{"formula": "MnCuNaTe2", "sg": "No. 156", "xc": "BEEF-vdW", "hole mass (harmonic mean over directions) [m_e]": 0.312, "largest spin moment on one atom [μB]": 4.217}
{"formula": "CrMnWReTa4", "sg": "No. 25", "case": "3:3 superlattice", "xc": "DFT (PBEsol)", "volume [Å³/atom]": 15.2}